Computed values

Calculations on the N_O–V_O pair in zircon (ZrSiO₄) (charge 0, spin 1/2, about Cs symmetry, nucleus: O with 1 Si at 1.63 Å and 2 Zr at 2.13 to 2.26 Å, 1.63 Å from the atom with the most spin, mean of 2 alike) with DD-PBE0 on HSE06 geometries (remark: this charge is never the stable one) yield an isotropic ¹⁷O hyperfine coupling a of -24.1 MHz, an axial ¹⁷O hyperfine coupling b (A∥ = a + 2b) of -6.70 MHz, a quadrupole coupling eQVzz/h of ¹⁷O of -2.86 MHz and a net spin on the atom (in its Voronoi cell) of 0.042 electrons.
Calculations on a Co_Hf center in hafnium silicate [I4₁/amd, tetragonal] (charge -3, spin 1, about C2v symmetry, nucleus: O with 1 Si at 1.59 Å, 1 Hf at 2.11 Å and 1 Co at 2.27 Å, 2.27 Å from the atom with the most spin, mean of 2 alike) with DD-PBE0 on HSE06 geometries yield an isotropic ¹⁷O hyperfine coupling a of -11.0 MHz, an axial ¹⁷O hyperfine coupling b (A∥ = a + 2b) of -1.25 MHz, a quadrupole coupling eQVzz/h of ¹⁷O of -2.83 MHz and a net spin on the atom (in its Voronoi cell) of 0.010 electrons.
With PBEsol on HSE06 geometries, we obtain for the Ga_Hf–Hᵢ pair in ordered Hf₀.₅Zr₀.₅O₂ [Pc, monoclinic] (polar orthorhombic phase, Hf and Zr in alternate (001) planes, charge +1, spin 1/2, about C1 symmetry, nucleus: O with 1 Hf at 2.02 Å, 1 Zr at 2.14 Å and 1 O at 2.27 Å, with the most spin) (remark: a lower, rearranged state exists) an isotropic ¹⁷O hyperfine coupling a of -25.3 MHz, an axial ¹⁷O hyperfine coupling b (A∥ = a + 2b) of -73.3 MHz, a quadrupole coupling eQVzz/h of ¹⁷O of -7.59 MHz and a net spin on the atom (in its Voronoi cell) of 0.476 electrons.
Calculations on the F_O–Zr_Al pair in α-alumina [R-3c, rhombohedral] (charge +1, spin 1/2, about C1 symmetry, nucleus: O with 4 Al at 1.89 to 2.02 Å, 3.04 Å from the atom with the most spin) with PBEsol on HSE06 geometries yield an isotropic ¹⁷O hyperfine coupling a of -16.7 MHz, an axial ¹⁷O hyperfine coupling b (A∥ = a + 2b) of -1.38 MHz, a quadrupole coupling eQVzz/h of ¹⁷O of 2.35 MHz and a net spin on the atom (in its Voronoi cell) of 0.014 electrons.
With r2SCAN on HSE06 geometries, we obtain for the Ba_Hf–S_O pair in monoclinic hafnium oxide (charge -1, spin 1/2, on the O site with 3 Hf at a mean 2.08 Å, about C1 symmetry, nucleus: O with 3 Hf at 2.06 to 2.25 Å and 1 S at 2.31 Å, 2.31 Å from the atom with the most spin) (remark: this charge is never the stable one; in a test radical the isotropic part was over 25% off the all-electron value) an isotropic ¹⁷O hyperfine coupling a of -72.4 MHz and an axial ¹⁷O hyperfine coupling b (A∥ = a + 2b) of -47.4 MHz.
Calculations on the Sc_Mg–V_Mg pair in rock-salt magnesium oxide (charge +1, spin 1, about C2v symmetry, nucleus: O with 6 Mg at 2.08 to 2.14 Å, 2.94 Å from the atom with the most spin, mean of 4 alike) with PBEsol on HSE06 geometries (remark: HSE06, which gave the structure, may spread the hole too far) yield an isotropic ¹⁷O hyperfine coupling a of -0.56 MHz, an axial ¹⁷O hyperfine coupling b (A∥ = a + 2b) of -2.87 MHz, a quadrupole coupling eQVzz/h of ¹⁷O of -0.65 MHz and a net spin on the atom (in its Voronoi cell) of 0.039 electrons.
Calculations on an Ir_Zr center in monoclinic zirconia [P2₁/c, monoclinic] (charge -2, spin 1/2, about C1 symmetry, nucleus: O with 1 Ir at 1.93 Å and 2 Zr at 2.03 to 2.14 Å, 1.93 Å from the atom with the most spin) with PBEsol on HSE06 geometries (remark: this charge is never the stable one) yield an isotropic ¹⁷O hyperfine coupling a of -1.61 MHz, an axial ¹⁷O hyperfine coupling b (A∥ = a + 2b) of -18.6 MHz, a quadrupole coupling eQVzz/h of ¹⁷O of -3.08 MHz and a net spin on the atom (in its Voronoi cell) of 0.125 electrons.
With r2SCAN on HSE06 geometries, we obtain for an Ag_Si center in α-quartz silica (charge +1, spin 1, about C1 symmetry, nucleus: O with 1 Si at 1.70 Å and 1 Ag at 2.23 Å, 2.94 Å from the atom with the most spin) (remark: a lower, rearranged state exists; may be spin-contaminated; in a test radical the isotropic part was over 25% off the all-electron value) an isotropic ¹⁷O hyperfine coupling a of -46.7 MHz and an axial ¹⁷O hyperfine coupling b (A∥ = a + 2b) of -60.7 MHz.